First-principles data

the nitrogen dangling bond with two N–Si back bonds near the interface between SiO2 and Si3N4 (6.0 Å deep in a-Si3N4, measured from interface 2) was studied in HISS (remark: one site in one model; the same calculation in HSE06 missed its lab check), where its transition level above valence band of amorphous Si3N4 (0/-1) equals 1.91 eV.